Th in the symmetric tilt Σ3(111)/[1-10] GB of fcc Ir (A = 0.77 nm² per solute) was studied in r2SCAN meta-GGA (remark: this method missed its lab check), where its minimum segregation energy over all sites, relative to a substitutional site in bulk Ir (negative if bound) equals -0.21 eV.
Within r2SCAN meta-GGA, Al at the Ir(111)/TiN(111) coincidence interface with N-terminated TiN (most stable interstitial site, one solute atom per 1.02 nm², matched at 16:13 surface cells, rotated by 13.9°, TiN strained by 0.8% and 0.8%) (remark: not checked against measurements; an idealized interface, with no sites tried inside the TiN) is found to have a solute binding energy relative to a substitutional site in bulk Ir, negative if bound of -0.64 eV.